Within optPBE-vdW, YLuCu2C2 (Fmmm) (remark: doubtful: it includes the strain energy of another functional's geometry) is found to have a formation energy referenced to the P42/mmc phases of YCuC and LuCuC of 1.966 meV per atom.